Computed values

Task: estimate the RPBE//r²SCAN+rVV10 result for the etch step (*NH)Si(CH3)3 + HCl(g) → *NH2 + SiCl(CH3)3(g) (HCl breaking the last Si-N back bond) on α-cristobalite SiO$_2$(101) surface with 4.9 single silanols/nm² (supercell cross-section 1.63 nm²) (remark: not checked against measurements; a proton is already shared or passed in the adsorbed state).
Answer: E$_{ads}$ of the reactant (negative if bound) -0.31 eV